crystal, system, theory, remark, work function shift relative to the uncoated surface [eV]
bare Cu(100) surface, "ordered monolayer of the alcohol C10H5F17O (R-OH → RO* + ½ H2, R = 1H,1H,2H,2H-perfluorodecyl), 2.25 × 10¹⁴ molecules/cm², 1 per cell", BEEF-vdW on rev-vdW-DF2 geometries, this kind of calculation missed its lab check; such changes were mostly too negative, -0.40